Computed values

Task: estimate the PBEsol result for the (10-10) surface of ZrN (P63/mmc, hexagonal) (11.0 Å thick film).
Answer: density of states within about 0.2 eV of the Fermi energy 0.411 states/eV per atom

Task: estimate the PBE result for a phosphorus atom occupying an oxygen lattice site (site 4 of 6) in CdZn5O6 (P3m1, trigonal) (substitution level 1/18).
Answer: total magnetization of the cell 0.995 μ_B and largest single-site spin moment (m_max) 0.252 μ_B

Task: estimate the SevenNet-l3i5 (machine-learned potential) result for In3AlGa2Zn3O12 (Cm, monoclinic).
Answer: G_VRH 56.26 GPa, VRH-averaged elastic modulus E 150.8 GPa, max. Γ phonon freq. (computed cell) 621.9 cm^-1 and mixing enthalpy with respect to R3m InGaZnO4 and R3m InAlZnO4 -0.318 meV per atom

Task: estimate the HSE06 result for the (001) surface of tetragonal chalcocite (Cu2S) (7.8 Å thick film).
Answer: CBM depth below vacuum 3.30 eV
When Cu2S (P21/c) is measured, the electron affinity is 4.2 eV (p-type).

Q: What does PBEsol give for the (010) surface of Pd2SiGe (Pmc21) (18.5 Å film)?
A: The E_vac − EF is 4.41 eV.

Q: What does PBE give for the (11-20) surface of W2MoTaN4 (P3m1) (5.8 Å film)?
A: The surface energy γ is 2.33 J m-2.

Q: What does PET-OMat-S (machine-learned potential) give for the (001) surface of Mn2ZnS3 (Immm) (16.0 Å film) (remark: not the ground state)?
A: The surface energy γ is 0.58 J m-2.

Q: What does HSE06@PBE give for the (100) surface of ZrO2 (P42/nmc, tetragonal) (3.6 Å thick film)?
A: The CBM depth below vacuum is 1.88 eV.
In the lab, ZrO2 (phase not stated) shows an electron affinity of 2.07 eV.